Computed values

zinc-blende GaAs, substitutional O on the As site paired with substitutional Si on the As site, lowest formation energy configuration for each q by DD-r2SCAN -> minimum principal component of the elastic dipole tensor for q = 0 (positive = expansive) -11.0 eV, intermediate eigenvalue of the elastic dipole tensor in charge state 0 (positive for lattice expansion) -10.8 eV, largest principal value of the elastic dipole tensor in charge state 0 (positive for lattice expansion) -0.4 eV
orthorhombic Si2N2O (space group Cmc21, no. 36), substitutional Al on the Si site paired with an O monovacancy, lowest formation energy configuration for each q by r2SCAN (remark: not checked against measurements) -> P_min (q = -1, EF at VBM), lowest principal value of the elastic dipole tensor Pij (P > 0 for expansion) -4.3 eV, second-largest principal value of the elastic dipole tensor Pij at q = -1 with the Fermi level at the valence band edge (positive sign for expansion) 2.9 eV, maximum eigenvalue of the elastic dipole tensor Pij for q = -1 and EF = E_VBM (positive = expansive) 5.9 eV
rutile SnO2 (space group P42/mnm, no. 136), substitutional Re on the Sn site, lowest formation energy configuration for each q by HSE06 (remark: the supercell may bias an open shell's anisotropy; not checked against measurements) -> minimum principal component of the elastic dipole tensor for q = 0 (positive = expansive) -2.7 eV, intermediate eigenvalue of the elastic dipole tensor in charge state 0 (positive for lattice expansion) -2.7 eV, largest principal value of the elastic dipole tensor in charge state 0 (positive for lattice expansion) -1.9 eV
zinc-blende ZnS (space group F-43m), Al on Zn's site next to a vacancy of Zn, in its lowest form at each charge by DD-r2SCAN (remark: not checked against measurements) -> P_min (q = -1, EF at VBM), lowest principal value of the elastic dipole tensor Pij (P > 0 for expansion) -4.7 eV, second-largest principal value of the elastic dipole tensor Pij at q = -1 with the Fermi level at the valence band edge (positive sign for expansion) -4.6 eV, maximum eigenvalue of the elastic dipole tensor Pij for q = -1 and EF = E_VBM (positive = expansive) -4.0 eV
low quartz (SiO2), substitutional B on the Si site paired with substitutional Hf on the Si site, lowest formation energy configuration for each q by r2SCAN (remark: the supercell may bias an open shell's anisotropy; not checked against measurements) -> minimum principal component of the elastic dipole tensor for q = 0 (positive = expansive) -3.8 eV, intermediate eigenvalue of the elastic dipole tensor in charge state 0 (positive for lattice expansion) 2.6 eV, largest principal value of the elastic dipole tensor in charge state 0 (positive for lattice expansion) 6.4 eV
3C-SiC (space group F-43m, no. 216), substitutional Al on the Si site paired with substitutional B on the Si site, lowest formation energy configuration for each q by r2SCAN (remark: not checked against measurements) -> P_min (q = -1, EF at VBM), lowest principal value of the elastic dipole tensor Pij (P > 0 for expansion) -6.4 eV, second-largest principal value of the elastic dipole tensor Pij at q = -1 with the Fermi level at the valence band edge (positive sign for expansion) -2.8 eV, maximum eigenvalue of the elastic dipole tensor Pij for q = -1 and EF = E_VBM (positive = expansive) -1.7 eV
diamond cubic Si, Au substitutional paired with a Te substitutional, lowest formation energy configuration for each q by DD-r2SCAN -> P_min (q = -1, EF at VBM), lowest principal value of the elastic dipole tensor Pij (P > 0 for expansion) 8.8 eV, second-largest principal value of the elastic dipole tensor Pij at q = -1 with the Fermi level at the valence band edge (positive sign for expansion) 10.3 eV, maximum eigenvalue of the elastic dipole tensor Pij for q = -1 and EF = E_VBM (positive = expansive) 10.3 eV
theta-Al2O3 (space group C2/m, no. 12), substitutional F on the O site paired with substitutional Ga on the Al site, lowest formation energy configuration for each q by r2SCAN (remark: the pair may not be bound; not checked against measurements) -> P_min (q = +1, EF at VBM), lowest principal value of the elastic dipole tensor Pij (P > 0 for expansion) 3.5 eV, second-largest principal value of the elastic dipole tensor Pij at q = +1 with the Fermi level at the valence band edge (positive sign for expansion) 5.0 eV, maximum eigenvalue of the elastic dipole tensor Pij for q = +1 and EF = E_VBM (positive = expansive) 5.4 eV
hafnium zirconium oxide (HfZrO4) (space group Pc, no. 7), substitutional Sr on the Hf site paired with substitutional Ti on the Hf site, ordered alloy, lowest-energy configuration for each charge state by HSE06 (remark: the pair may not be bound; the supercell may bias an open shell's anisotropy; not checked against measurements) -> P_min (q = -4, EF at VBM), lowest principal value of the elastic dipole tensor Pij (P > 0 for expansion) 14.5 eV, second-largest principal value of the elastic dipole tensor Pij at q = -4 with the Fermi level at the valence band edge (positive sign for expansion) 28.6 eV, maximum eigenvalue of the elastic dipole tensor Pij for q = -4 and EF = E_VBM (positive = expansive) 40.0 eV
monoclinic HfO2 (space group P21/c, no. 14), substitutional Ca on the Hf site paired with substitutional Nb on the Hf site, lowest formation energy configuration for each q by HSE06 (remark: the pair may not be bound; the supercell may bias an open shell's anisotropy; not checked against measurements) -> P_min (q = -3, EF at VBM), lowest principal value of the elastic dipole tensor Pij (P > 0 for expansion) 7.7 eV, second-largest principal value of the elastic dipole tensor Pij at q = -3 with the Fermi level at the valence band edge (positive sign for expansion) 12.1 eV, maximum eigenvalue of the elastic dipole tensor Pij for q = -3 and EF = E_VBM (positive = expansive) 23.6 eV
wurtzite AlN (space group P63mc), Hf on Al's site next to Si on Al's site, in its lowest form at each charge by HSE06 (remark: not checked against measurements) -> P_min (q = -1, EF at VBM), lowest principal value of the elastic dipole tensor Pij (P > 0 for expansion) 8.0 eV, second-largest principal value of the elastic dipole tensor Pij at q = -1 with the Fermi level at the valence band edge (positive sign for expansion) 18.8 eV, maximum eigenvalue of the elastic dipole tensor Pij for q = -1 and EF = E_VBM (positive = expansive) 22.4 eV
bixbyite In2O3 (space group Ia-3), Ti on In's site next to Zn on In's site, in its lowest form at each charge by r2SCAN (remark: not checked against measurements) -> minimum principal component of the elastic dipole tensor for q = 0 (positive = expansive) -14.4 eV, intermediate eigenvalue of the elastic dipole tensor in charge state 0 (positive for lattice expansion) -9.5 eV, largest principal value of the elastic dipole tensor in charge state 0 (positive for lattice expansion) -9.2 eV
CaF2 (space group Fm-3m), interstitial Cu, in the lowest form on its migration path by PBEsol (remark: a rival form or path lies close; the supercell may bias an open shell's anisotropy; not checked against measurements) -> P_min (q = +2, EF at VBM), lowest principal value of the elastic dipole tensor Pij (P > 0 for expansion) 8.4 eV, second-largest principal value of the elastic dipole tensor Pij at q = +2 with the Fermi level at the valence band edge (positive sign for expansion) 10.9 eV, maximum eigenvalue of the elastic dipole tensor Pij for q = +2 and EF = E_VBM (positive = expansive) 13.2 eV
beta-Ga2O3, substitutional Be on the Ga site paired with substitutional Zn on the Ga site, lowest formation energy configuration for each q by HSE06 (remark: the pair may not be bound; not checked against measurements) -> P_min (q = -2, EF at VBM), lowest principal value of the elastic dipole tensor Pij (P > 0 for expansion) -3.7 eV, second-largest principal value of the elastic dipole tensor Pij at q = -2 with the Fermi level at the valence band edge (positive sign for expansion) -3.3 eV, maximum eigenvalue of the elastic dipole tensor Pij for q = -2 and EF = E_VBM (positive = expansive) -1.2 eV
wurtzite BeO (space group P63mc, no. 186), substitutional Li on the Be site paired with interstitial H, lowest formation energy configuration for each q by HSEsol (remark: the pair may not be bound; not checked against measurements) -> P_min (q = -2, EF at VBM), lowest principal value of the elastic dipole tensor Pij (P > 0 for expansion) 9.0 eV, second-largest principal value of the elastic dipole tensor Pij at q = -2 with the Fermi level at the valence band edge (positive sign for expansion) 21.6 eV, maximum eigenvalue of the elastic dipole tensor Pij for q = -2 and EF = E_VBM (positive = expansive) 22.7 eV
CuAu-I ordered InGaAs2, substitutional Fe on the Ga site, ordered alloy, lowest-energy configuration for each charge state by DD-r2SCAN (remark: not checked against measurements) -> minimum principal component of the elastic dipole tensor for q = 0 (positive = expansive) -0.9 eV, intermediate eigenvalue of the elastic dipole tensor in charge state 0 (positive for lattice expansion) -0.2 eV, largest principal value of the elastic dipole tensor in charge state 0 (positive for lattice expansion) -0.2 eV
wurtzite GaN (space group P63mc), Cd on Ga's site next to interstitial Be, in its lowest form at each charge by DD-r2SCAN (remark: not checked against measurements) -> P_min (q = +1, EF at VBM), lowest principal value of the elastic dipole tensor Pij (P > 0 for expansion) 16.2 eV, second-largest principal value of the elastic dipole tensor Pij at q = +1 with the Fermi level at the valence band edge (positive sign for expansion) 19.4 eV, maximum eigenvalue of the elastic dipole tensor Pij for q = +1 and EF = E_VBM (positive = expansive) 19.9 eV
monoclinic ZrO2, substitutional Ga on the Zr site paired with an O monovacancy, lowest formation energy configuration for each q by r2SCAN (remark: not checked against measurements) -> P_min (q = +1, EF at VBM), lowest principal value of the elastic dipole tensor Pij (P > 0 for expansion) -11.3 eV, second-largest principal value of the elastic dipole tensor Pij at q = +1 with the Fermi level at the valence band edge (positive sign for expansion) -6.0 eV, maximum eigenvalue of the elastic dipole tensor Pij for q = +1 and EF = E_VBM (positive = expansive) 0.6 eV
rhombohedral LaAlO3 (space group R-3c, no. 167), substitutional F on the O site paired with substitutional Mg on the Al site, lowest formation energy configuration for each q by r2SCAN (remark: rough, as the host's stress is far from linear; not checked against measurements) -> minimum principal component of the elastic dipole tensor for q = 0 (positive = expansive) 7.1 eV, intermediate eigenvalue of the elastic dipole tensor in charge state 0 (positive for lattice expansion) 8.5 eV, largest principal value of the elastic dipole tensor in charge state 0 (positive for lattice expansion) 9.3 eV
cubic diamond (C), O substitutional paired with a S substitutional, lowest formation energy configuration for each q by r2SCAN -> P_min (q = +2, EF at VBM), lowest principal value of the elastic dipole tensor Pij (P > 0 for expansion) 20.4 eV, second-largest principal value of the elastic dipole tensor Pij at q = +2 with the Fermi level at the valence band edge (positive sign for expansion) 20.4 eV, maximum eigenvalue of the elastic dipole tensor Pij for q = +2 and EF = E_VBM (positive = expansive) 48.3 eV
zinc-blende ZnTe, Zn monovacancy, lowest formation energy configuration for each q by HSEsol (remark: the spin is unsure; not checked against measurements) -> minimum principal component of the elastic dipole tensor for q = 0 (positive = expansive) -5.2 eV, intermediate eigenvalue of the elastic dipole tensor in charge state 0 (positive for lattice expansion) 0.6 eV, largest principal value of the elastic dipole tensor in charge state 0 (positive for lattice expansion) 2.1 eV
rutile GeO2 (space group P42/mnm), interstitial S, in the lowest form on its migration path by r2SCAN (remark: a rival form or path lies close; not checked against measurements) -> P_min (q = +2, EF at VBM), lowest principal value of the elastic dipole tensor Pij (P > 0 for expansion) 26.6 eV, second-largest principal value of the elastic dipole tensor Pij at q = +2 with the Fermi level at the valence band edge (positive sign for expansion) 30.5 eV, maximum eigenvalue of the elastic dipole tensor Pij for q = +2 and EF = E_VBM (positive = expansive) 38.3 eV
bixbyite Sc2O3, interstitial Ar, ground-state configuration along the migration path by HSE06 (remark: not checked against measurements) -> minimum principal component of the elastic dipole tensor for q = 0 (positive = expansive) 10.8 eV, intermediate eigenvalue of the elastic dipole tensor in charge state 0 (positive for lattice expansion) 29.1 eV, largest principal value of the elastic dipole tensor in charge state 0 (positive for lattice expansion) 29.1 eV
C-type Y2O3, substitutional Hf on the Y site paired with substitutional Si on the Y site, lowest formation energy configuration for each q by r2SCAN (remark: the pair may not be bound; not checked against measurements) -> P_min (q = +2, EF at VBM), lowest principal value of the elastic dipole tensor Pij (P > 0 for expansion) -21.3 eV, second-largest principal value of the elastic dipole tensor Pij at q = +2 with the Fermi level at the valence band edge (positive sign for expansion) -19.4 eV, maximum eigenvalue of the elastic dipole tensor Pij for q = +2 and EF = E_VBM (positive = expansive) -14.3 eV